We ran r²SCAN on silver orthogermanate in No. 2 and found that its average Ag Bader charge is 0.59 e, its average Ge Bader charge is 2.39 e and its average O Bader charge is -1.19 e.

We ran r²SCAN on Sr3Pd2Au2Ge4 in Immm and found that its spectral reflectance R(λ) at 450 nm is 40 %, its spectral reflectance R(λ) at 550 nm is 48 %, its spectral reflectance R(λ) at 633 nm is 49 % and its spectral reflectance R(λ) at 650 nm is 49 %.

When La2Zn5Si3 in P-4m2 is calculated with r²SCAN, the energy width ΔE of the hyperbolic window is 0.00 eV and the absorptive part ε_2 of the interband dielectric function averaged from 800 to 2500 nm is 52.

When Zn₂Ca in No. 191 is calculated with r²SCAN, the Ca-site V_zz is -0.93 ×10²¹ V/m², the asymmetry parameter η of the Ca EFG tensor is 0.00, the magnitude of C_Q(Ca) is 0.922 MHz, the highest NQR transition frequency for Ca is 0.198 MHz, the Zn-site V_zz is 7.61 ×10²¹ V/m² and the asymmetry parameter η of the Zn EFG tensor is 0.00.

We ran HSE on K2GaF5 in C2/m and found that its calculated band gap E_g is 8.33 eV.

We ran r²SCAN on Pt₂Sc₃ in No. 148 and found that its partial DOS of Sc 3d states at E_F per eV and Sc atom is 1.22 and its partial DOS of Pt 5d states at E_F per eV and Pt atom is 0.12.

We ran r²SCAN on Co₂MnMg in No. 123 and found that its manganese 3d occupation number per atom is 5.8, its barycentre of the filled part of the Mn 3d band referenced to the Fermi energy is -2.40 eV, its cobalt 3d occupation number per atom is 7.9 and its barycentre of the filled part of the Co 3d band referenced to the Fermi energy is -1.97 eV.

We ran r²SCAN on Ga₃Ir₄ZrY₂ in No. 115 and found that its absorptive part ε_2 of the interband dielectric function averaged from 800 to 2500 nm is 30.

We ran r²SCAN on MgCa₃ in No. 123 and found that its ε_1 at 633 nm is -8.3 and its ε″(633 nm) is 5.0.

We ran r²SCAN on InZn₆Mg₆ in No. 71 and found that its colour parameter L* is 95, its colour parameter a* is 0.00, its CIE b* is 0.00 and its chroma C* is 0.00.

When UBiK₂O₆ in No. 83 is calculated with r²SCAN, the ab-plane effective electron mass is 6.6 mₑ and the electron m* (∥ c) is 1.4 mₑ.

When Sr8Fe2Ru2O13 in C2/m is calculated with r2SCAN+U, the stiffness matrix element C46 is 2.6 GPa.

When AlBa₂SbTe₅ in No. 36 is calculated with r2SCAN+rVV10, the energy spacing of the two uppermost valence bands is 0.32 eV.

When Zn₂MgLa₂ in No. 65 is calculated with r²SCAN, the partial DOS of La 5d states at E_F per eV and La atom is 1.52, the partial DOS of La 4f states at E_F per eV and La atom is 0.15 and the partial DOS of Zn 3d states at E_F per eV and Zn atom is 0.015.

We ran r²SCAN on ZnIr₅Mo₄ in No. 123 and found that its average Bader volume of Mo is 12.5 Å³, its average Bader volume of Ir is 17.0 Å³ and its average Bader volume of Zn is 10.3 Å³.

When GaWCo₂ in No. 123 is calculated with r²SCAN, the density of states at the Fermi energy including spin-orbit interaction is 0.32 per eV per atom.

When NiIrZn in C2/m is calculated with r²SCAN, the Im ε_inter at ħω = 0.5 eV is 74, the Im ε_inter at ħω = 0.75 eV is 73, the Im ε_inter at ħω = 1 eV is 60, the Im ε_inter at ħω = 1.25 eV is 46, the Im ε_inter at ħω = 1.5 eV is 36 and the Im ε_inter at ħω = 2 eV is 24.

When zinc metavanadate in No. 15 is calculated with r²SCAN, the heat of formation is -2.28 eV atom⁻¹.

When RuBi4Br2 in C2/m is calculated with r2SCAN+rVV10, the bulk modulus is 19 GPa.

As measured, LiNbO3 (R3c) has a refractive index of 2.2 (average index), an electronic permittivity of 4.5 (single crystal, at 1060 nm, square of refractive index at 1.06 um) and a size of the birefringence of 0.086 (single crystal, at 633 nm). When rhombohedral lithium niobate in No. 161 is calculated with r2SCAN shifted to the HSE06 gap, the static refractive index n(0) is 2.17, the electronic contribution to the dielectric constant is 4.69, the real part of the complex refractive index at 589 nm is 2.23, the Δn (long-wavelength limit) is 0.098, the Δn at 589 nm is 0.107 and the reciprocal dispersive power is 26.

When C₇H₃BrFNO₃ in No. 4 is calculated with r2SCAN+rVV10, the magnitude of C_Q(Br) is 593 MHz, the highest NQR transition frequency for Br is 298 MHz, the F-site V_zz is 27.8 ×10²¹ V/m² and the asymmetry parameter η of the F EFG tensor is 0.24.

We ran r2SCAN+U+rVV10 on double perovskite cesium sodium iron chloride and found that its magnitude of C_Q(Cl) is 21.9 MHz and its highest NQR transition frequency for Cl is 10.9 MHz.

When Y3Mg2Pt3 in P63/mcm is calculated with r²SCAN, the yttrium 4d occupation number per atom is 2.1, the barycentre of the filled part of the Y 4d band referenced to the Fermi energy is -2.54 eV, the platinum 5d occupation number per atom is 9.1 and the barycentre of the filled part of the Pt 5d band referenced to the Fermi energy is -3.49 eV.

When RhMn₂Si in No. 216 is calculated with r²SCAN, the net spin moment is 0.00 μ_B/atom.